A W atom (in F5W; bonded to 5 F, and to O of the surface) of the adsorbed product of the step O-H* + WF6 → O-WF5* + HF on α-quartz SiO$_{2}$(10-10) with 7.6 vicinal silanols per nm² (surface coverage 0.76 nm⁻²) was studied in PBEsol ΔSCF on r2SCAN+rVV10 geometries (remark: not checked against measurements; the product may have lower forms; less sure, as electrons probably drifted into a level that the hole pulls down; less sure for a transition metal in a compound), where its W 4f7/2 BE shift from W with 6 bonded F neighbors in WF$_{6}$ vapor equals -1.86 eV.